ZnIn2SnO6 (R-3) was studied in r2SCAN meta-GGA, where its volume equals 12.4 Å³/atom.

Within GGA-PBEsol, monoclinic gadolinium tantalate (GdTaO₄) (No. 13) is found to have a formation energy of -3.31 eV/atom.